DFT results

[DFT-r2SCAN] tetragonal Mn3NiH (P-4m2, #115): volumetric mass density = 6.87 g/cm^3, energy relative to competing phases = 71 meV per atom, cohesive energy E_c = 3.40 eV per atom, N(E_F) = 0.56 per eV per atom